Simulation summary

We ran DD-RSH-CAM on Ba$_\text{Al}$ in zincblende AlP (remark: this method missed its lab check on levels) and found that its free-to-bound emission linewidth at 300 K (hole capture in charge state -1) is 0.32 eV.

When Se$_\text{F}$ in rhombohedral AlF$_3$ is calculated with DD-RSH-CAM (remark: this method missed its lab check on levels), the free-to-bound emission linewidth at 300 K (hole capture in charge state -1) is 0.82 eV.